First-principles data

Ni interstitial in a-Y₂Si₂O₇, Fermi level at mid-gap
functional: PBEsol on r2SCAN geometries
remark: not checked against measurements; a learned potential made the glass
most stable charge state: 1 e